Compound; Case; Theory; Summed spin population Σρ(F) [electrons]; Summed spin population Σρ(N) [electrons]; Summed spin population Σρ(O) [electrons]; Summed spin population Σρ(Si) [electrons]
sinoite (disilicon dinitride oxide); N_{O}–F_{O} pair, q = +1, S = 1/2, approximate Cs symmetry; HSE06; 0.00; 0.98; 0.01; 0.01